ordered Ga0.875Al0.125As [F-43m], gold at the gallium position, ordered alloy, Wyckoff position 4a, coordinated by 4 As at an average distance of 2.46 Å
functional: r2SCAN
distance between Au and its nearest neighbor As in the -1 charge state: 2.49 Å
off-center displacement of Au (charge state -1): 0.06 Å
distance between Au and its nearest neighbor As in the -2 charge state: 2.47 Å
off-center displacement of Au (charge state -2): 0.04 Å